| crystal | symmetry | method | remark | energy of mixing from BaPb2Te3 and BaSn2Te3 in the P-3m1 structure [meV/atom] |
|---|---|---|---|---|
| Ba2Sn3PbTe6 | Cm | BLYP | doubtful: it includes the strain energy of another functional's geometry | 0.668 |